Calculated properties

a (001)-oriented MnTiF6 surface [Fm-3m] (7.9 Å film) was studied in MACE-MPA-0 (machine-learned potential), where its E_surf equals 0.32 J/m².

Within DFT-PBEsol, Al8As3PSb4 [C2] is found to have an enthalpy of formation of -0.27 eV per atom.

Within DFT-PBEsol, Fe6BSi2 [P-62m] is found to have a mean density of states in a window of roughly ±0.4 eV centred on E_F of 0.715 states/eV per atom, a spin polarisation of the electronic states near the Fermi level of -40.66 %, a largest atomic spin magnetic moment of 2.142 μ_B, an E_MAE (easy axis > 0) of 0.020 meV atom⁻¹, a volumetric magnetocrystalline anisotropy K_mc (positive for easy axis, negative for easy plane) of 0.311 MJ/m³ and an orbital magnetic moment of the most magnetic element of 0.046 μ_B.

TiNi4P2 [P4_2/mnm] was studied in DFT-PBEsol, where its mean density of states in a window of roughly ±0.4 eV centred on E_F equals 0.754 states/eV per atom.

Within hybrid DFT (HSE06), a Pt dopant on a Ni site (Pt_Ni) in Ni2In3 [P-3m1] (1 in 12) is found to have a mean density of states in a window of roughly ±0.4 eV centred on E_F of 0.267 states/eV per atom.

Within hybrid DFT (HSE06), Fe substituting for Pd in PdIn [Pm-3m] (6.25% Fe) is found to have a mean density of states in a window of roughly ±0.4 eV centred on E_F of 0.284 states/eV per atom, a spin polarisation of the electronic states near the Fermi level of -2.21 % and a largest atomic spin magnetic moment of 2.982 μ_B.

SiGe5O12 [Cm] was studied in DFT (r2SCAN), where its enthalpy of formation equals -1.96 eV per atom.

A neutral Ba-site vacancy (V_Ba) in Ba2IrCuO6 [I4/m] (30-atom cell) was studied in DFT-PBEsol (remark: not the ground state), where its mean density of states in a window of roughly ±0.4 eV centred on E_F equals 0.707 states/eV per atom, its spin polarisation of the electronic states near the Fermi level equals 1.76 %, its cell spin magnetic moment equals 0.600 μ_B and its largest atomic spin magnetic moment equals 0.551 μ_B.

Within PET-OMat-S (machine-learned potential), Ti8FeCo3In4 [P1] is found to have a volume of 16.9 Å³ per atom.

Within DFT (r2SCAN), Zr3Fe2Cu [P4/mmm] is found to have a volume of 16.2 Å³ per atom.

Ba3MgY3Se8 [R-3m] was studied in HISS, where its mean density of states in a window of roughly ±0.4 eV centred on E_F equals 0.200 states/eV per atom.

Neutral antisite Ag on the Pb sublattice (Ag_Pb) in Cs2AgPbCl6 [I4/m] (40-atom cell) was studied in DFT (LDA), where its mean density of states in a window of roughly ±0.4 eV centred on E_F equals 0.216 states/eV per atom.